{"compound": "rock salt ZnO", "system": "+2% (111) biaxial strain, out-of-plane dimension fixed", "method": "DFT (LDA)", "energy relative to the unstrained structure [meV/atom]": 10.39, "average of the two in-plane principal stresses (tension taken as positive) [GPa]": 8.953}
{"compound": "CdHgZnTe3", "space_group": "P3m1", "system": "-3.6% biaxial strain in the (0001) plane, other dimensions held", "method": "DFT-PBEsol", "remark": "without LO-TO splitting", "ω_max(Γ) [cm⁻¹]": 197}